We ran r²SCAN on the (10-10) surface of ZrReSi [P-62m] and found that its surface formation energy is 2.9 J/m2.
When Hf2ZrO(110) surface [Cc, no. 9] is calculated with r²SCAN, the surface formation energy is 2.1 J/m2.
When the (313) surface of Pd6PtAu2Hg9 [Cmmm] is calculated with r²SCAN, the surface formation energy is 0.7 J/m2.
When the (120) surface of HfZrO4 [Pc] is calculated with r²SCAN, the surface formation energy is 1.6 J/m2.
When Rb3Ag2H4I4F5(100) surface [P-42m, no. 111] is calculated with r²SCAN, the surface formation energy is 0.2 J/m2.
When the (213) surface of anatase-type ZrO2 [I41/amd] is calculated with PBEsol, the surface formation energy is 1.1 J/m2. When ZrO2 (amorphous) is measured, the mean surface energy is 0.5 J/m² (surface in air, drop solution calorimetry).
When CaPbTe2(10-11) surface [R-3m, no. 166] is calculated with r²SCAN+rVV10, the surface formation energy is 0.5 J/m2.
When silicon(IV) oxide(012) surface [P212121, no. 19] is calculated with r²SCAN, the surface formation energy is 2.2 J/m2. As measured, SiO2 (amorphous) has a mean surface energy of 0.26 J/m² (siloxane (Si-O-Si) surface).
When the (10-11) surface of SmPd2Pb [P63/mmc] is calculated with r²SCAN, the surface formation energy is 1.1 J/m2.
We ran r²SCAN on Ba3ZnO4(110) surface [Cmm2, no. 35] and found that its surface formation energy is 0.8 J/m2.
When AuVO4(001) surface [P4/n, no. 85] is calculated with r²SCAN, the surface formation energy is 0.0 J/m2.
We ran r²SCAN on Ti3W10C13(10-11) surface [R-3m, no. 166] and found that its surface formation energy is 3.7 J/m2.
When CsNb3O6(10-1) surface [Cm, no. 8] is calculated with r²SCAN+rVV10 (remark: may be polar), the surface formation energy is 0.8 J/m2.
When the (10-16) surface of Ga2HfS4 [P3m1] is calculated with r²SCAN+rVV10 (remark: may be polar), the surface formation energy is 0.7 J/m2.
We ran r²SCAN on Pt4Cu(121) surface [I4/m, no. 87] and found that its surface formation energy is 1.7 J/m2.
We ran r²SCAN on Ti6Ru6OsAl(11-20) surface [R-3, no. 148] and found that its surface formation energy is 3.0 J/m2.
When Co3NiSi4(101) surface [P1, no. 1] (spin-paired calculation) is calculated with r²SCAN, the surface formation energy is 1.6 J/m2.
When AgCdBeAlS4(101) surface [I-4, no. 82] is calculated with r²SCAN+rVV10 (remark: may be polar), the surface formation energy is 0.9 J/m2.
When Cu2CdGe3S8(11-1) surface [P2, no. 3] is calculated with r²SCAN (remark: may be polar), the surface formation energy is 0.5 J/m2.
We ran r²SCAN on the (001) surface of Na2Sn3O7 [P-1] and found that its surface formation energy is 0.4 J/m2.
When Cs4Li4Cu2Ga2Se5S3(31-2) surface [C2, no. 5] is calculated with r²SCAN, the surface formation energy is 0.3 J/m2.
We ran r²SCAN on the (001) surface of NiZnAs [P4/nmm] (no spin) and found that its surface formation energy is 1.0 J/m2.
When Ba4AgAsSe2(100) surface [P4/mmm, no. 123] is calculated with r²SCAN+rVV10, the surface formation energy is 0.4 J/m2.
When the (001) surface of ScRu4Ga4 [I4mm] is calculated with r²SCAN, the surface formation energy is 1.3 J/m2.